DFT results

We ran LDA on Ni<sub>3</sub>Ag<sub>3</sub>Au<sub>2</sub>In<sub>16</sub> intermetallic [I222, orthorhombic] (remark: doubtful: it includes the strain energy of another functional's geometry) and found that its ΔH<sub>mix</sub> relative to Ag<sub>3</sub>AuIn<sub>8</sub> (Ibam) and Ni<sub>3</sub>AuIn<sub>8</sub> (Ibam) is 23.67 meV atom⁻¹.